DFT results

ScRhAu$_{2}$ (space group No. 139); PET-OMat-S (machine-learned potential); arithmetic mean of the Voigt and Reuss shear moduli: 61.12 GPa; Hill-averaged Young's modulus: 161.6 GPa; c$_{11}$: 208.9 GPa; c$_{12}$: 133.0 GPa; c$_{13}$: 119.2 GPa; c$_{33}$: 199.3 GPa